r2SCAN+rVV10 predicts that the reaction TiCl4 → TiCl3* + Cl* (dissociative adsorption) on O-precovered Mo(110) (0.5 ML, 3-fold hollows, 2×1 overlayer) (1.12 nm² cell) (remark: the saddle covers only a later part of the step) has a Bader charge of the reacting Mo atom at the transition state of 0.40 e, a Bader charge of the reacting Ti atom at the transition state of 2.06 e and a Bader charge of the reacting Cl atom at the transition state of -0.58 e.
r2SCAN+rVV10 predicts that the reaction MoO2Cl2 → MoO2Cl* + Cl* at a full inhibitor layer of butanal (bound by butanal → C4H7O* + ½ H2; 4.0 per nm²) on bare W(110) (1.48 nm² cell) has a Bader charge of the reacting Mo atom at the transition state of 2.22 e and a Bader charge of the reacting Cl atom at the transition state of -0.64 e.